Computed values

| crystal | symmetry | system | method | remark | result | experiment |
|---|---|---|---|---|---|---|
| tetragonal GaHg2CuSe4 | I-42m | - | GAM | - | E_f -0.22 eV per atom | - |
| monoclinic PtYSiGe | C2/m | superlattice with a 2 + 2 repeat | r²SCAN | - | density of states within about 0.4 eV of the Fermi energy 0.293 states/eV per atom | - |
| Ag2SnAsSe4 | P1 | - | HSE | - | calculated energy gap 0.00 eV | - |
| orthorhombic KRbO2 | Aem2 | superlattice with a 1 + 1 repeat | rSCAN | doubtful: it includes the strain energy of another functional's geometry | E_f -1.16 eV per atom | - |
| Pd2Al | I4/mcm | - | vdW-DF3-opt1 | - | density of states within about 0.4 eV of the Fermi energy 0.368 states/eV per atom | - |
| tetragonal stannous tungstate | I41md | - | WC | - | density of states within about 0.4 eV of the Fermi energy 0.493 states/eV per atom | - |
| tetragonal ZnMgSr2P2F2 | P-4m2 | superlattice with a 1 + 1 repeat | PET-MAD-S 1.6+D3(BJ) (machine-learned potential) | - | atomic volume 18.5 Å^3/atom | - |
| orthorhombic AuCsTe | Cmcm | - | HSE | - | hole effective mass (harmonic mean over directions) 0.695 m₀ | - |
| monoclinic Al3CuAg2WMo | Pm | superlattice with a 2 + 2 repeat | PET-MAD-S 1.6 (machine-learned potential) | - | E_f 0.18 eV per atom | - |
| orthorhombic GaPdNiSrSi | Pma2 | superlattice with a 2 + 2 repeat | AM05 | - | density of states within about 0.4 eV of the Fermi energy 0.604 states/eV per atom | - |
| Ta3Ti3Ge2 | R32 | 1 + 1 superlattice | LDA | - | density of states within about 0.4 eV of the Fermi energy 1.249 states/eV per atom | - |
| monoclinic RbCsC2N2 | Pm | superlattice with a 1 + 1 repeat | GGA-PBEsol | - | E_f -0.22 eV per atom | - |
| trigonal ZnMnSr2O2SeS | P3m1 | superlattice with a 1 + 1 repeat | LDA+U | - | net magnetic moment μ 0.62 μB per atom | - |
| tetragonal PdTa2 | I4/mcm | - | SCAN | - | density of states within about 0.4 eV of the Fermi energy 0.788 states/eV per atom | - |
| hexagonal tantalum mononitride | P63/mmc | - | RPA@r²SCAN | - | E_f -1.18 eV per atom | TaN (phase not stated): formation enthalpy -58.2 kcal/mol (298 K) |
| Ca4LaLuGe2N2 | P4/mmm | 1 + 1 superlattice | r²SCAN | - | atomic volume 21.9 Å^3/atom | - |